Within transition-state theory on optB88-vdW//r2SCAN+rVV10, the reaction O-H* + Mo(NtBu)2(NMe2)2 → O-Mo(NtBu)(NHtBu)(NMe2)2* (Mo(NtBu)2(NMe2)2 = bis(tert-butylimido)bis(dimethylamido)molybdenum) on amorphous SiO2 with a methylated surface, used as a model of SiOCH, having 2.8 Si-CH3 and 1.4 OH per square nanometer (at a gas pressure of 10 Pa, in a 1.45 nm² simulation cell) (remark: r2SCAN+rVV10 missed its lab check on sticking probabilities; one patch of a glass that a learned potential made; the slab may have a lower form; with estimated vibrations) is found to have a log10 of the rate constant of the reaction from the adsorbed state in s⁻¹ (250 °C) of 8.9.